DFT results

Pt$_{9}$Si$_{2}$Sb (space group P4/mmm, #123); DFT (r2SCAN); states at Fermi level with spin-orbit coupling 0.41 per eV per atom
CaAg$_{2}$Sn$_{2}$ (space group I4/mmm, #139); DFT (r2SCAN); states at Fermi level with spin-orbit coupling 0.34 per eV per atom
Mg$_{3}$ZnBi (space group P2$_{1}$/m, #11); DFT (r2SCAN); states at Fermi level with spin-orbit coupling 0.27 per eV per atom
MgPt$_{2}$Ag (space group I4/mmm, #139); DFT (r2SCAN); states at Fermi level with spin-orbit coupling 0.35 per eV per atom
Pd$_{3}$Bi$_{2}$Sb$_{2}$ (space group C2/m, #12); DFT (r2SCAN); states at Fermi level with spin-orbit coupling 0.44 per eV per atom
TiPd2Au6 (space group C2/m); DFT (r2SCAN); states at Fermi level with spin-orbit coupling 0.44 per eV per atom
VAg$_{3}$Au$_{12}$ (space group P4/mmm, #123); DFT (r2SCAN); states at Fermi level with spin-orbit coupling 0.38 per eV per atom
ZrAuAl (space group P6$_{3}$mc, #186); DFT (r2SCAN); states at Fermi level with spin-orbit coupling 0.26 per eV per atom
Y$_{2}$Ni$_{2}$Au (space group Cmmm, #65); DFT (r2SCAN); states at Fermi level with spin-orbit coupling 0.75 per eV per atom
Sr$_{2}$Pt$_{3}$Zn$_{4}$ (space group Cmce, #64); DFT (r2SCAN); states at Fermi level with spin-orbit coupling 0.34 per eV per atom
ScTiSnN (space group P63mc); DFT (r2SCAN); states at Fermi level with spin-orbit coupling 0.46 per eV per atom
Ba$_{2}$AuZn$_{6}$Al (space group C2/m, #12); DFT (r2SCAN); states at Fermi level with spin-orbit coupling 0.42 per eV per atom
Ba2PtGe (space group P21/m); DFT (r2SCAN); states at Fermi level with spin-orbit coupling 0.24 per eV per atom
Sc$_{2}$HfB$_{6}$ (space group P6/mmm, #191); DFT (r2SCAN); states at Fermi level with spin-orbit coupling 0.24 per eV per atom; cohesive energy with spin-orbit coupling 6.66 eV/atom
TlMnFeS3 (space group P-1); DFT (r2SCAN); states at Fermi level with spin-orbit coupling 0.35 per eV per atom
Ni2TaIn (space group P4/mmm); DFT (r2SCAN); states at Fermi level with spin-orbit coupling 0.45 per eV per atom
CrPa$_{4}$O$_{10}$ (space group P$\bar{1}$, #2); DFT (r2SCAN); states at Fermi level with spin-orbit coupling 0.64 per eV per atom
TiTaW (space group P3m1, #156); DFT (r2SCAN); states at Fermi level with spin-orbit coupling 0.96 per eV per atom; cohesive energy with spin-orbit coupling 6.61 eV/atom
Ca$_{3}$GaSn$_{3}$ (space group C2/m, #12); DFT (r2SCAN); states at Fermi level with spin-orbit coupling 0.36 per eV per atom
LaTaIr$_{2}$Al (space group I$\bar{4}$m2, #119); DFT (r2SCAN); states at Fermi level with spin-orbit coupling 0.93 per eV per atom; cohesive energy with spin-orbit coupling 6.38 eV/atom
NiCu$_{2}$Au$_{2}$ (space group C2/m, #12); DFT (r2SCAN); states at Fermi level with spin-orbit coupling 0.45 per eV per atom
Mn6FeSnN2 (space group P4/mmm); DFT (r2SCAN); states at Fermi level with spin-orbit coupling 0.36 per eV per atom
Ba$_{3}$PtIn$_{3}$Sn$_{2}$ (space group P$\bar{6}$2m, #189); DFT (r2SCAN); states at Fermi level with spin-orbit coupling 0.55 per eV per atom
WPt$_{6}$Au (space group P4/mmm, #123); DFT (r2SCAN); states at Fermi level with spin-orbit coupling 0.63 per eV per atom
Ca2Pt3Ge4 (space group Cmce); DFT (r2SCAN); states at Fermi level with spin-orbit coupling 0.37 per eV per atom
Ta$_{3}$Rh$_{7}$ (space group C2/m, #12); DFT (r2SCAN); states at Fermi level with spin-orbit coupling 0.66 per eV per atom; cohesive energy with spin-orbit coupling 6.56 eV/atom
Cs2SrInSb2 (space group Ibam); r2SCAN+rVV10; states at Fermi level with spin-orbit coupling 0.28 per eV per atom
YbSi$_{3}$ (space group I4/mmm, #139); DFT (r2SCAN); states at Fermi level with spin-orbit coupling 0.67 per eV per atom
TiWGe (space group Pnma, #62); DFT (r2SCAN); states at Fermi level with spin-orbit coupling 0.42 per eV per atom
Cs$_{3}$PaPu$_{2}$Se$_{6}$ (space group C2/m, #12); r2SCAN+rVV10; states at Fermi level with spin-orbit coupling 0.92 per eV per atom
TlHgInF2 (space group P21/m); r2SCAN+rVV10; states at Fermi level with spin-orbit coupling 0.012 per eV per atom
MgMnSbO$_{6}$ (space group P$\bar{3}$1c, #163); r2SCAN+U; states at Fermi level with spin-orbit coupling 0.48 per eV per atom